Within r2SCAN+rVV10 shifted to the HSE06 gap, rhombohedral C2CdLi2O6 (space group R-3) is found to have a refractive index in the long-wavelength limit of 1.68, an electronic part of the relative permittivity (ε_el) of 2.81, a n(589 nm) of 1.69, a Δn (long-wavelength limit) of 0.169, a birefringence at a wavelength of 589 nm of 0.179 and an Abbe value of 57. C14H10ClN3S2 (space group P21) was studied in r2SCAN+rVV10, where its effective hole mass parallel to a equals 4.0 m₀ and its hole eff. mass (b direction) equals 22 m₀. Within r2SCAN, orthorhombic GaSr2Zn5 (space group Cmcm) is found to have a reflectance at 450 nm of 53 %, a reflectance at 550 nm of 67 %, a reflectance at 633 nm of 66 % and a reflectance at 650 nm of 66 %. Within r2SCAN, orthorhombic Sc2Sn3 (space group Fdd2) is found to have a L* value of 81, a CIE 1976 a* coordinate of 1, a b* coordinate in CIELAB colour space of 0.00 and a metric chroma C*_ab of 1.